α-niobium dioxide (I41/a), As(O) defect, occupying 16f with 3 Nb neighbours at an average 2.08 Å by HSE (remark: this charge state isn't settled) => d_NN(As–Nb) at q = +1 2.42 angstrom, displacement of As from the lattice site in charge state +1 0.61 angstrom, d_NN(As–Nb) at q = -1 2.48 angstrom, displacement of As from the lattice site in charge state -1 0.64 angstrom